Computed values

PET-OMat-S (machine-learned potential) predicts that HfRuNiZn (space group Pmmm) has an E_f of -0.4 eV/atom.
MACE-MPA-0 (machine-learned potential) gives ordered PbSn₂Te₀.₅S₀.₅Se₂ (space group Cmmm, #65) an E_f of -0.4 eV/atom.
rVV10 predicts that ordered Hf₀.₅Zr₀.₅STe (space group C2/m, #12) has an E_f of -1.2 eV/atom.
PBEsol gives CGe₃ (space group Pmmn, #59) an E_f of 0.4 eV/atom.
PBEsol gives AgCrSe₄Sn (space group Imma, #74) (remark: doubtful: it includes the strain energy of another functional's geometry) an E_f of -0.4 eV/atom.
r2SCAN+SOC gives AsSc₃Te₃ (space group P2₁/m, #11) (remark: doubtful: it includes the strain energy of another functional's geometry) an E_f of -1.4 eV/atom.
HSE06 predicts that ZrTa8Nb2 (space group C2/m) (remark: doubtful: it includes the strain energy of another functional's geometry) has an E_f of 0.1 eV/atom.
PET-OMat-S+D3(BJ) (machine-learned potential) predicts that a 2D sheet of ordered ZrS₁.₅Se₀.₅ (space group C2/m, #12) (1-layer) has an E_f of -1.5 eV/atom.
OFR2 predicts that Ga₂InTe₃ (space group C2/m, #12) (remark: doubtful: it includes the strain energy of another functional's geometry) has an E_f of -0.4 eV/atom.
PBEsol gives CdPbSn₂Te₄ (space group Pmmm, #47) an E_f of -0.3 eV/atom.
SevenNet-0 (machine-learned potential) predicts that Cu4ICl3 (space group P-43m) has an E_f of -0.4 eV/atom.
PET-OMat-S (machine-learned potential) gives Al₂AsGa₃N₃Sb (space group Cm, #8) an E_f of -0.3 eV/atom.
BLYP predicts that RuNi2Cu (space group R3m) (remark: doubtful: it includes the strain energy of another functional's geometry) has an E_f of 0.2 eV/atom.
r2SCAN gives Cd₈O₂S₅Se (space group Pm, #6) an E_f of -0.9 eV/atom.
PET-OMAD-S (machine-learned potential) gives ordered Sn₀.₇₅Ge₀.₂₅Te₀.₁₂₅Se₀.₈₇₅ (space group I4/mmm, #139) an E_f of -0.4 eV/atom.
PET-MAD-S 1.6 (machine-learned potential) predicts that PdPtSi₂ (space group P2₁/m, #11) has an E_f of -0.6 eV/atom.
SCAN+rVV10 predicts that Pt2Cu (space group I4/mmm) (remark: doubtful: it includes the strain energy of another functional's geometry) has an E_f of -0.1 eV/atom.
PET-OMat-S (machine-learned potential) gives Al₅Cr₂V₂ (space group Immm, #71) an E_f of -0.1 eV/atom.
PBEsol predicts that Ag₅CuTi₄ (space group Amm2, #38) has an E_f of 0.1 eV/atom.
WC predicts that MgSc2Pd3 (space group P-3m1) (remark: doubtful: it includes the strain energy of another functional's geometry) has an E_f of -0.9 eV/atom.
optB88-vdW gives MgLa2SnO6 (space group R-3) (remark: doubtful: it includes the strain energy of another functional's geometry) an E_f of -3.0 eV/atom.
optB86b-vdW predicts that Sr2AgBi (space group Fm-3m) (remark: doubtful: it includes the strain energy of another functional's geometry) has an E_f of -0.7 eV/atom.
r2SCAN+rVV10 predicts that a 2D sheet of MnNi₂S₆ (space group C2/m, #12) (1-layer) has an E_f of -0.5 eV/atom.
r2SCAN+D3(BJ)-ATM gives Al₄Cu₃ (space group R-3m, #166) an E_f of -0.1 eV/atom.